According to r2SCAN+rVV10, Ce-doped m-ZrO2 (P21/c), 12.5 cat% Ce (clamped to the polar phase's (001) plane at -2% biaxial strain, in its own lowest orientation, one quasi-random Zr28Ce4O64 cell) (remark: not checked against measurements; the monoclinic phase is strongly distorted) has a calculated band gap (counting any defect levels) of 2.5 eV.
According to DFT (PBEsol), cubic (zinc blende) Al0.75Sc0.25N with 4.17% cation substitution by Si and 4.17% anion substitution by C (stress-free, one quasi-random Al34Sc12Si2C2N46 cell) (remark: the same calculation in HSE06 missed its lab check) has a calculated band gap (counting any defect levels) of 2.3 eV.
At the DFT (PBEsol) level, zinc blende GaN co-doped with 8.33% Be and 8.33% Hf on the cation sites (stress-free, one quasi-random Ga40Be4Hf4N48 cell) (remark: the same calculation in HSE06 missed its lab check) shows a calculated band gap (counting any defect levels) of 1.9 eV.
At the r2SCAN+rVV10 level, single-layer SnS-type SnGeTe2 with upper Ge/Te and lower Sn/Te atoms (relaxed from a polar start) (remark: not checked against measurements) shows a calculated band gap of 1.0 eV.